Calculated properties

Q: What does DFT-r2SCAN give for BaTaF7 in P21/c?
A: The conduction-band effective mass is 38.00 mₑ.

Task: estimate the r²SCAN+U result for AgFeO2 (silver ferrite) in C2/c, No. 15.
Answer: conduction-band effective mass 1.40 mₑ

Q: What does DFT-r2SCAN give for Sr3YbIrO6 in R-3c, No. 167?
A: The conduction-band effective mass is 11.00 mₑ.

Q: What does r²SCAN+U give for CrSnTaO6 in P-31c?
A: The conduction-band effective mass is 2.40 mₑ.

Q: What does DFT-r2SCAN give for Ag2PbO2 in C2/c?
A: The conduction-band effective mass is 0.57 mₑ.

Q: What does DFT-r2SCAN give for BeGeAs2 in I-42d, No. 122?
A: The conduction-band effective mass is 0.37 mₑ.

Q: What does DFT-r2SCAN give for Na3Ca2RuO6 in C2/m, No. 12?
A: The conduction-band effective mass is 13.00 mₑ.

Task: estimate the r²SCAN+rVV10 result for C14H10N2O in P21.
Answer: conduction-band effective mass 4.90 mₑ

Task: estimate the r²SCAN+U result for RbFeTeO6 in P312, No. 149.
Answer: conduction-band effective mass 3.10 mₑ

Task: estimate the DFT-r2SCAN result for SrSnB12 in Fm-3m, No. 225.
Answer: conduction-band effective mass 0.30 mₑ

Q: What does r²SCAN+rVV10 give for RbGaZrBr6 in P-31c?
A: The conduction-band effective mass is 13.00 mₑ.

Task: estimate the DFT-r2SCAN result for In(SeO3)(OH) in P-1.
Answer: conduction-band effective mass 1.50 mₑ

Q: What does DFT-r2SCAN give for K2CdAu4S4 in Ibam, No. 72?
A: The conduction-band effective mass is 0.46 mₑ.

Q: What does r²SCAN+rVV10 give for RbSrInBr6 in P-31c, No. 163?
A: The conduction-band effective mass is 0.92 mₑ.

Task: estimate the r²SCAN+U+rVV10 result for CsCuNiCl6 in C2, No. 5.
Answer: conduction-band effective mass 2.70 mₑ

Q: What does r²SCAN+U give for alpha-BaV2(P2O7)2?
A: The conduction-band effective mass is 47.00 mₑ.

Q: What does DFT-r2SCAN give for LiCmTi2O6 in Pmc21, No. 26?
A: The conduction-band effective mass is 3.80 mₑ.

Q: What does r²SCAN+rVV10 give for ordered Rb0.5K0.5GaCl4 in R-3, No. 148?
A: The conduction-band effective mass is 0.60 mₑ.

Task: estimate the r²SCAN+U result for RbNi4(PO4)3 in Pnnm.
Answer: conduction-band effective mass 23.00 mₑ

Task: estimate the r²SCAN+rVV10 result for Cs2Tb2HfTe6 in C2/m, No. 12.
Answer: conduction-band effective mass 0.57 mₑ

Q: What does r²SCAN+rVV10 give for SrPb2I6 in C2/m, No. 12?
A: The conduction-band effective mass is 0.60 mₑ.

Task: estimate the DFT-r2SCAN result for BaTiIrO6 in P312, No. 149.
Answer: conduction-band effective mass 4.20 mₑ

Q: What does DFT-r2SCAN give for Th2N2Po in I4/mmm, No. 139?
A: The conduction-band effective mass is 0.98 mₑ.

Task: estimate the r²SCAN+rVV10 result for WMoTe2Se2 in P-3m1.
Answer: conduction-band effective mass 0.47 mₑ

Task: estimate the r²SCAN+U result for CoFeCrO4 in Imma.
Answer: conduction-band effective mass 9.30 mₑ

Q: What does DFT-r2SCAN give for BaZnSnF6 in P3?
A: The conduction-band effective mass is 0.84 mₑ.

Q: What does r²SCAN+rVV10 give for Tl5AuCl4 in I4/m, No. 87?
A: The conduction-band effective mass is 0.17 mₑ.

Q: What does DFT-r2SCAN give for Na3LiTeO5 in P-1, No. 2?
A: The conduction-band effective mass is 0.50 mₑ.

Task: estimate the r²SCAN+rVV10 result for C24H36F3NO2 in P1, No. 1.
Answer: conduction-band effective mass 9.20 mₑ

Task: estimate the DFT-r2SCAN result for NbO2F (niobium dioxyfluoride) in Amm2, No. 38.
Answer: conduction-band effective mass 0.50 mₑ

Q: What does DFT-r2SCAN give for Cs2RbLaF6 in P21/c, No. 14?
A: The conduction-band effective mass is 0.51 mₑ.

Task: estimate the r²SCAN+rVV10 result for C24H22O12P4Rb2 in P-1, No. 2.
Answer: conduction-band effective mass 9.40 mₑ